Compound & Case & Method & Remark & Adsorption energy (negative if bound) [eV] \\
\hline
NH3 adsorbate on the (101) surface of α-cristobalite SiO2 bearing 2.4 Me3SiO– and 2.4 OH groups per nm² & coverage 0.61 per nm², intact & rev-vdW-DF2//r2SCAN+rVV10 & not checked against measurements; one of several forms of this termination & -0.72 \\